Computed values

Pb(Ta) (site 1 of 2) in ordered HfTa1.5Nb0.5C3 (space group No. 10) (sublattice concentration 1/6) was studied in PET-OMat-S (machine-learned potential), where its substitution energy equals 7.6 eV.